We ran RPBE//r2SCAN+rVV10 on the etch step (*O)SiF3 + ClF3(g) → *OClF2 + SiF4(g) (ClF3 breaking the last Si-O back bond; once the site has reacted with 1 HF) on hydroxylated α-quartz SiO$_2$(0001) (9.7 geminal silanols/nm²) (lateral cell size: 1.44 nm²) (remark: r2SCAN+rVV10 missed its lab check on barriers; a lower path may exist) and found that its activation barrier relative to the adsorbed reactants is 2.13 eV, its TS energy relative to isolated reactants is 2.04 eV and its ΔE‡_rev (adsorbed products → TS) is 2.02 eV.
When the reaction Si-H* + SiH(NMe2)3 → Si-SiH(NMe2)2* + HNMe2 (ligand exchange on a hydrogen-ended surface) on H/Si(111) at a coverage of one H on each first-layer Si (computational cell spanning 1.15 nm^2) is calculated with HSE06-D3(BJ)//r2SCAN+rVV10 (remark: not checked against measurements; a higher saddle may lie on the way; the saddle covers only part of the step), the energy barrier relative to the adsorbed reactants is 1.28 eV, the TS energy relative to isolated reactants is 0.62 eV, the ΔE‡_rev (adsorbed products → TS) is 1.04 eV and the effective barrier with desorption included (largest climb from any state to a later one along the reaction path) is 1.28 eV.
We ran rev-vdW-DF2//r2SCAN+rVV10 on the reaction SiHCl3(g) → SiCl3* + H* (dissociative adsorption; SiCl3 goes to the Ge rest atom and H to the Ge adatom) at an adatom and the nearest rest atom (bare Ge and bare Ge) on clean Ge(111)-2×2 with adatoms (1.66 nm² cell) (remark: r2SCAN+rVV10 missed its lab check on barriers) and found that its activation barrier relative to the adsorbed state is 0.61 eV, its E$_{TS}$ relative to separated reactants is 0.22 eV, its reverse barrier is 0.40 eV and its ΔE‡_overall, largest rise from any state to a subsequent one is 0.61 eV.